Simulation summary

a vacancy of Te beside a vacancy of Te in the same plane in free-standing monolayer 2H-WTe2 was studied in HSE06 hybrid DFT (remark: a charge is only barely stable; such values missed their lab check), where its (+/0) charge transition level above the VBM equals 0.11 eV, its (+/0) charge transition level below the CBM equals 1.42 eV and its (+1/0) charge transition level relative to the vacuum level equals -4.89 eV.
Within DD-r²SCAN, a nearest-neighbor Si_C–Mg_Si pair in 4H-silicon carbide in P63mc (on the quasi-cubic site of C and the quasi-cubic site of Si, net spin 1 μB at charge +3 and 2 μB at charge +2) (remark: it has rearranged away from the named sites; one charge is never the lowest (negative U)) is found to have a (3+/2+) charge transition level above the VBM of 1.33 eV and a (3+/2+) charge transition level below the CBM of 2.17 eV.
Li_B in Al7BN8 in Cm (an ordered alloy) was studied in DD-RSH-CAM, where its (4+/2+) charge transition level above the VBM equals 0.92 eV, its (4+/2+) charge transition level below the CBM equals 4.97 eV, its (2+/0) charge transition level above the VBM equals 0.95 eV, its (2+/0) charge transition level below the CBM equals 4.94 eV, its (0/−) charge transition level above the VBM equals 1.32 eV and its (0/−) charge transition level below the CBM equals 4.58 eV.
Within HSE06 hybrid DFT, Sr_Ga in alpha-gallium oxide (remark: the carriers may be the host's own; a charge may not be stable; the host's gap may be too narrow; not checked against measurements) is found to have a (3+/+) charge transition level above the VBM of 0.72 eV and a (3+/+) charge transition level below the CBM of 3.92 eV.
Zn_i in ordered GeSe0.75S0.25 in P-1 (an ordered alloy) was studied in HSE06 hybrid DFT (remark: a lower state may be missing; this method missed its lab check), where its (2+/0) charge transition level above the VBM equals 0.77 eV and its (2+/0) charge transition level below the CBM equals 0.69 eV.
Within PBEsol on r²SCAN geometries, an Sn atom inserted into amorphous SiOCN containing 11% H (mean over cells' lowest sites) (remark: not checked against measurements; the glass is a bond-switching model) is found to have a (2+/0) charge transition level above the VBM of 1.27 eV.
A nearest-neighbor N_O–Mg_Zn pair in IGZO in P2/m (with its cations ordered, on the O site with 2 Ga + 2 Zn neighbours at a mean 1.99 Å, net spin 2 μB at charge +3 and 1 μB at charge +2, in a metastable form at charge +3) was studied in DD-r²SCAN (remark: one charge is never the lowest (negative U); the pair isn't bound at some charges), where its (3+/2+) charge transition level above the VBM equals 1.41 eV and its (3+/2+) charge transition level below the CBM equals 2.67 eV.
Rh on Li's site in ferroelectric LiNbO3 in R3c was studied in DD-RSH-CAM (remark: less sure for a partly filled d or f shell), where its (3+/2+) charge transition level above the VBM equals 2.10 eV, its (3+/2+) charge transition level below the CBM equals 4.09 eV, its (2+/0) charge transition level above the VBM equals 4.36 eV, its (2+/0) charge transition level below the CBM equals 1.83 eV, its (0/2−) charge transition level above the VBM equals 5.53 eV and its (0/2−) charge transition level below the CBM equals 0.66 eV.
Within DD-r²SCAN, Ni_Si in zinc-blende Si0.5Ge0.5 in F-43m (an ordered alloy, in its lowest form at each charge) (remark: the same atoms are lower as another defect; the spin is unsure; not checked against measurements) is found to have a (+/0) charge transition level above the VBM of 0.08 eV, a dε(+1/0)/dP, referenced to the VBM of 2 meV/GPa and a pressure coefficient of the (+1/0) transition level relative to the conduction band, as depth below the CBM of -18 meV/GPa.
Within r²SCAN with HSE06 band edges, Ni_Mg in ordered Mg0.125Zn0.875Se in F-43m (an ordered alloy) (remark: less sure for a partly filled d or f shell; the host's gap may be too narrow; this method missed its lab check) is found to have a (+/0) charge transition level above the VBM of 0.41 eV, a (+/0) charge transition level below the CBM of 2.09 eV, a (0/−) charge transition level above the VBM of 1.97 eV and a (0/−) charge transition level below the CBM of 0.52 eV.
Within DD-r²SCAN, V_Ga in cubic gallium antimonide (in its lowest form at each charge) (remark: the spin is unsure; not checked against measurements) is found to have a (−/2−) charge transition level above the VBM of 0.25 eV, a dε(-1/-2)/dP, referenced to the VBM of 3 meV/GPa and a pressure coefficient of the (-1/-2) transition level relative to the conduction band, as depth below the CBM of 142 meV/GPa.
Te_Sb in ordered Ga0.5Al0.5Sb in P-4m2 (an ordered alloy) was studied in HSE06 + a hydrogenic model with r²SCAN's band mass (remark: spin-orbit coupling matters here, and is left out; this method missed its lab check), where its (+/0) charge transition level above the VBM equals 1.08 eV and its (+/0) charge transition level below the CBM equals 0.01 eV.
Within G0W0 from r²SCAN + r²SCAN relaxation energies, Ir_Ti in rhombohedral barium titanate (remark: spin-orbit coupling matters here, and is left out; less sure for a partly filled d or f shell; a charge may not be stable; the host's gap is unsure; not converged with the cell's size; not checked against measurements) is found to have a (0/−) charge transition level above the VBM of 1.90 eV.
Within DD-r²SCAN, C on Si's site next to C on Si's site in diamond cubic Si in Fd-3m (net spin 1 μB at charge -1 and 0 μB at charge -2) (remark: the pair isn't bound at some charges) is found to have a (−/2−) charge transition level above the VBM of 0.96 eV and a (−/2−) charge transition level below the CBM of 0.19 eV.
Within HISS, As on N's site in wurtzite AlN in P63mc (net spin 2 μB at charge +2 and 1 μB at charge +1) (remark: the spin is unsure; this method missed its lab check) is found to have a (2+/+) charge transition level above the VBM of 0.91 eV and a (2+/+) charge transition level below the CBM of 5.70 eV.
A nearest-neighbor Ti_Zr–Mg_Zr pair in baddeleyite (zirconia) (in its lowest form at each charge) was studied in HSE06 hybrid DFT (remark: the pair may not be bound; its two charges lie on unlike sites or axes; not checked against measurements), where its (2−/3−) charge transition level above the VBM equals 4.30 eV, its dε(-2/-3)/dP, referenced to the VBM equals 20 meV/GPa and its pressure coefficient of the (-2/-3) transition level relative to the conduction band, as depth below the CBM equals -24 meV/GPa.
A vacancy of C next to interstitial H in C in Fd-3m (net spin 0 μB at charge +1 and 1 μB at charge 0) was studied in r2SCAN meta-GGA (remark: may be a broken-symmetry spin state; this method missed its lab check), where its (+/0) charge transition level above the VBM equals 0.22 eV and its (+/0) charge transition level below the CBM equals 4.14 eV.
Within DD-RSH-CAM, interstitial Ag in ScAl7N8 in Cm (an ordered alloy) (remark: a lower state may be missing; less sure for a partly filled d or f shell; a charge may not be stable; the carriers may be the host's own; this method missed its lab check) is found to have a (3+/2+) charge transition level above the VBM of 0.33 eV, a (3+/2+) charge transition level below the CBM of 5.68 eV, a (2+/+) charge transition level above the VBM of 0.42 eV and a (2+/+) charge transition level below the CBM of 5.58 eV.
Cd_Al in zinc-blende aluminum phosphide in F-43m was studied in r²SCAN with HSE06 band edges + a polaron self-interaction correction (remark: may be too deep; this method missed its lab check), where its (0/−) charge transition level above the VBM equals 0.64 eV and its (0/−) charge transition level below the CBM equals 1.65 eV.
Ta on Hf's site next to interstitial O in HfZrO4 in Pc (an ordered alloy, in its lowest form at each charge) was studied in r2SCAN meta-GGA (remark: not checked against measurements), where its (−/2−) charge transition level above the VBM equals 4.19 eV, its dε(-1/-2)/dP, referenced to the VBM equals 25 meV/GPa and its pressure coefficient of the (-1/-2) transition level relative to the conduction band, as depth below the CBM equals -12 meV/GPa.
Li_i in rhombohedral indium monoselenide was studied in DD-RSH-CAM + a hydrogenic model with r²SCAN's band mass (remark: a lower state may be missing; this method missed its lab check), where its (+/0) charge transition level above the VBM equals 1.43 eV and its (+/0) charge transition level below the CBM equals 0.02 eV.
Within DD-RSH-CAM, Ru on La's site in rhombohedral LaAlO3 in R-3c (remark: less sure for a partly filled d or f shell; r2SCAN misplaces the host's 4f levels; the host's gap may be too wide) is found to have a (−/2−) charge transition level above the VBM of 4.18 eV and a (−/2−) charge transition level below the CBM of 2.23 eV.
Within DD-RSH-CAM, Ag on Si's site in Si2CN4 in Aea2 (remark: less sure for a partly filled d or f shell) is found to have a (2−/3−) charge transition level above the VBM of 4.35 eV and a (2−/3−) charge transition level below the CBM of 3.11 eV.
Within r2SCAN meta-GGA, an additional lanthanum atom in the amorphous Al3O3N matrix (mean over cells' lowest sites) (remark: not checked against measurements; a learned potential made the glass) is found to have a (3+/+) charge transition level above the VBM of 2.55 eV.